Formula  System  Method  Remark  Result
gas-phase reaction AsH2(NiPr2) → AsH2(NHiPr) + propene  -  PBE0-D3(BJ)  not checked against measurements  ΔH_rxn at 298 K 70.0 kJ/mol; reaction entropy at a temperature of 298 K and a pressure of 1 bar 188 J/(mol K)
CsCl-type YMg  r2SCAN lattice parameters and atomic positions  r²SCAN + Boltzmann transport with a constant relaxation time  this method missed its lab check on Hall coefficients for a constant mean free path; the mean Hall coefficient's sign depends on the scattering that is assumed  ordinary Hall effect (OHE) coefficient at 295 K (weak field, negative for electrons) 0.377 ×10⁻¹⁰ m³/C
gas-phase reaction Hf(CH3O)3Cp + cyclo[CH2SiH2CH2SiH2] → Hf(CH2SiH2CH2SiH2(cyclo[CHCHCHCHCH]))(CH3O)3  second reactant: a molecular model of a carbosilane ring of two Si; surface modeled: a low-k organosilicate  transition-state theory with Eckart tunneling on PW6B95-D3(BJ)//ωB97X-D3(BJ)  not checked against measurements; another of the model's groups binds in the highest saddle, which may lie too low  log₁₀[k_∞(100 °C)/(cm³ molec⁻¹ s⁻¹)] -39.8; log₁₀[k_∞(200 °C)/(cm³ molec⁻¹ s⁻¹)] -34.8; log₁₀[k_∞(300 °C)/(cm³ molec⁻¹ s⁻¹)] -31.5; log₁₀[k_∞(400 °C)/(cm³ molec⁻¹ s⁻¹)] -29.2
gas-phase dissociation Ni(iPr-amd) → Ni + iPr-amd  iPr-amd: N,N'-diisopropylacetamidinato  ωB97M-V//ωB97X-D3(BJ)  not checked against measurements  bond dissociation energy at 0 K 3.30 eV
CH₄* dissociation to CH₃* + H* on CHC/Rh(111) with 4.0 CHC species/nm²  A = 1.01 nm²  harmonic transition-state theory on rev-vdW-DF2  this method missed its lab check on clean surfaces' barriers; the surface itself rearranges; the layer rearranges into a lower form than its reference  log10 of the rate constant of the forward reaction in s⁻¹ at 200 °C 3.2; log10 of the rate constant of the forward reaction in s⁻¹ at 300 °C 4.4; log10 of the rate constant of the forward reaction in s⁻¹ at 400 °C 5.2; log10 of the site-normalized backward rate constant in s⁻¹ at unit coverages, 300 °C 7.9; log10 γ (reaction probability per gas-phase collision with the surface, no blocking by the layer, 300 °C) -6.5
NH₃ adsorbed on a bare GaN(101̄0) slab  adsorbed without dissociation, 1.01/nm²  r²SCAN+rVV10  -  shortest N(adsorbate)-Ga(surface) bond length 2.05 Å; r_min(H···N), hydrogen bond N–H···N with adsorbate as H donor 1.88 Å; largest change in nitrogen-hydrogen bond length on adsorption 0.037 Å
SiI₂N(C(CH₃)(NCH₃))(CH₃) adsorbed on the nickel-terminated (100) surface of δ-phase Ni₂Si (indexed with b < a < c)  -  rev-vdW-DF2  some starts fell apart, so it may be short-lived  shortest adsorbate-to-substrate N–Ni bond distance 1.96 Å; shortest adsorbate-to-substrate Si–Ni bond distance 2.19 Å; shortest adsorbate-to-substrate I–Ni bond distance 2.61 Å; longest carbon-nitrogen bond length in the adsorbate 1.50 Å; carbon–carbon bond length in the adsorbate 1.51 Å; internal N-Si bond length of the adsorbate 1.91 Å
clean TiN(100) surface  MoCl5 adsorbed on a full inhibitor layer of aniline (bound by aniline → C6H6N* + ½ H2; 4.5 per nm²), at a gas pressure of 10 Pa, in a 1.78 nm² simulation cell  transition-state theory on optB88-vdW//r²SCAN+rVV10  not checked against measurements; it binds more strongly between the inhibitors; its electronic state is in doubt; the adsorbed precursor is ionized, so this holds only at about one per cell; with estimated vibrations  log10 θ_eq of the intact molecule at 400 °C, neglecting reactions -5.1
bare Mo(110)  reaction MoCp2H2 → MoH(C5H5)2* + H* (MoCp2H2 = bis(cyclopentadienyl)dihydridomolybdenum), 1.12 nm² cell  r²SCAN+rVV10  this method missed its lab check on barriers; a lower path may exist; the saddle may be that of another motion  E_TS − E(separated reactants) -3.27 eV
HfO₂(1̄11) (monoclinic, hydroxylated, terminal OH 2.3/nm², bridging OH 2.3/nm²)  band of the bend of OH bonded to two Hf (the 3rd highest in wavenumber of 5 such; one mode per cell) at the reacting site after the step O-H* + HfCl4 → O-HfCl3* + HCl, simulation cell of 1.3 nm²  r²SCAN+rVV10  not checked against measurements; the product may have lower forms  IR band intensity per simulation cell (electric field along the surface normal) 71 km/mol
gaseous Ru(CO)3(py)  name: tricarbonyl(pyridine)ruthenium  ωB97M-V//ωB97X-D3(BJ)  -  C 2p character of the excess-electron orbital in the relaxed anion 68 %; N 2p character of the excess-electron orbital in the relaxed anion 21 %; fraction of the relaxed anion's excess-electron orbital outside the occupied free-atom shells 5 %; root-mean-square (RMS) radius of the orbital occupied by the extra electron in the geometry-optimized anion 2.5 Å
Si (Fd-3m) doped with 0.781 at.% substitutional Sn (3.9×10²⁰ cm⁻³)  without spin-orbit coupling, periodic arrangement of neutral dopant atoms, undoped bulk r2SCAN cell dimensions  TASK on r²SCAN geometries  not checked against measurements  computed undoped host band gap 1.024 eV; computed lowest unoccupied minus highest occupied band energy in the doped supercell over the k-point set 1.002 eV
isolated neutral S–Hg atom pair  lowest-energy electronic solution found, vs. two non-interacting atoms  scalar-relativistic r²SCAN  not checked against measurements  E_int at R = 2.2 Å -0.529 eV; E_int at R = 2.4 Å -0.603 eV
surface obtained by adsorbing 0.9 HF per nm² on the bare (101) face of anatase TiO₂  cell area 1.16 nm²  r²SCAN+rVV10  -  Q_Bader (mean, before modification) of surface Ti that ends up bonded to 1 added F 2.29 e; mean net atomic charge (Bader) after modification, surface Ti with 1 added F neighbors 2.38 e; d_bb(Ti–O), mean over intact back bonds, before modification, surface Ti bonded to 1 added F 1.912 Å; d_bb(Ti–O), mean over intact back bonds, after modification, surface Ti bonded to 1 added F 2.000 Å
perovskite SrTiO3 with 1 Hf for Ti in 4 formula units  (001) film at -1% biaxial strain, space group P4  HSE06 on r²SCAN+rVV10 geometries  not checked against measurements; functionals give different space groups; for one orientation of the dopants  computed bandgap energy 3.60 eV
(224̄1)[11̄00] symmetric tilt GB in hcp Ti  -  r²SCAN + Landauer transport  this method missed its lab check  RA_↑ 2.24 fΩ m²; specific resistance for spin-down electrons 2.95 fΩ m²
w-Al₀.₇₅Sc₀.₂₅N:Ga with Ga at 16.7% of cation sites  (0001) film, -3% biaxial strain, one Al₂₈Sc₁₂Ga₈N₄₈ SQS  r²SCAN+rVV10  not checked against measurements  v_L along c at constant D 9.44 km/s
Al(CH₃)F₂(ads) on Ru(0001)  -  RPBE//rev-vdW-DF2  the same calculation in rev-vdW-DF2 missed its lab check on binding energies; some starts fell apart, so it may be short-lived  adsorption free energy in the harmonic approximation at 200 °C and 10 Pa 0.70 eV; adsorption free energy in the harmonic approximation at 300 °C and 10 Pa 0.96 eV; adsorption free energy in the harmonic approximation at 400 °C and 10 Pa 1.21 eV
isolated neutral Na–Lu atom pair  lowest-energy state found, classical scattering from the repulsive branch, as a function of c.m. collision energy  scalar-relativistic LDA  not checked against measurements  σ_m at 100 eV 3.51 Å²; σ_m at 300 eV 2.03 Å²; σ_m at 1000 eV 1.06 Å²; σ_m at 3000 eV 0.529 Å²
α-cristobalite SiO₂(101) terminated by 4.9 non-geminal single silanol groups per nm²  reaction O-SiH(NMe2)2* + O3 → O-SiH(NMe2)(NMeCH2-OOOH)* (oxidant's insertion; following O-H* + SiH(NMe2)3 → O-SiH(NMe2)2* + HNMe2; the grafted Si is bonded to one O of the surface), surface supercell of 1.63 nm²  HSE06-D3(BJ)//r²SCAN+rVV10  not checked against measurements; a higher saddle may lie on the way; one determinant describes ozone poorly; the saddle covers only a later part of the step; the saddle may be that of another motion  activation energy relative to the initial point of the path 0.00 eV; saddle-point energy relative to the separated reactants -1.31 eV; reverse barrier 0.99 eV; E_a,overall (largest energy increase from any state to a later one) 0.00 eV
a vacancy of S beside a vacancy of S in the same plane in free-standing monolayer GaS  -  r²SCAN+rVV10  -  equilibrium charge state at midgap 0.00 e
gaseous LaCl3(PH3)  -  PBE0-D3(BJ)  -  dipole moment μ 1.44 D; HOMO energy level -8.55 eV; computed HOMO-LUMO separation 6.98 eV; E_ZPE 75.7 kJ/mol; S°_298 434 J/(mol K); ω of the strongest IR band (harmonic) 318 cm^-1
amorphous In-Ga-Zn-O (In:Ga:Zn = 2:1:1)  O atom (bonded to 1 In and 2 Ga; 3.34 Å from the defect) at an O vacancy holding one H (charge +1; as H on metal; the missing O was bonded to 1 In, 1 Ga and 1 Zn; nearest metals Ga at 1.8 Å, In at 2.3 Å, Zn at 2.6 Å, Ga at 3.3 Å and Zn at 3.5 Å)  r2SCAN meta-GGA  such values missed their lab check; a learned potential made the glass  C_Q(¹⁷O) 5.06 MHz; η (EFG) 0.57
bare MgO(100)  reaction Mg(HCOO)2* + 2 H* (on O) → Mg vacancy holding 2 H + Mg(HCOO)2(g) at a top Mg atom (originally bonded to 5 O), 1.41 nm² cell  rev-vdW-DF2//r²SCAN+rVV10  not checked against measurements; a state may be metastable  E_des of the etch product 2.67 eV